Calculated properties

[r2SCAN] strontium ruthenium phosphide SrRu2P2 in I4/mmm, tetragonal: density = 6.34 g/cm³, energy above competing phases = -222 meV/atom, cohesive energy = 5.28 eV/atom, states at Fermi level = 0.31 per eV per atom
[PBEsol] N2 S1 Y2 Zn1 in R-3m, rhombohedral: density = 4.74 g/cm³
[r²SCAN+rVV10] HgGeSe3 in C2221: density = 6.14 g/cm³, energy above competing phases = 21 meV/atom, cohesive energy = 2.85 eV/atom
[r2SCAN] LiReGa2 in I4/mmm: density = 10.24 g/cm³, cohesive energy = 3.80 eV/atom, states at Fermi level = 0.07 per eV per atom
[r2SCAN] cesium lithium gallium fluoride Cs2LiGaF6 in P4/nmm, tetragonal: density = 4.79 g/cm³, cohesive energy = 4.14 eV/atom
[r²SCAN+rVV10] Li1 Pb2 Sb1 Te4 in R-3m, rhombohedral: density = 6.95 g/cm³, cohesive energy = 3.06 eV/atom
[r²SCAN+rVV10] cesium potassium aluminum phosphide Cs2KAlP2 in Ibam, orthorhombic: density = 3.47 g/cm³, cohesive energy = 2.89 eV/atom
[rev-vdW-DF2] magnesium gallium bismuth selenide MgGa2Bi2Se in P6_3/mmc, hexagonal: density = 6.05 g/cm³, energy above competing phases = 184 meV/atom, states at Fermi level = 0.25 per eV per atom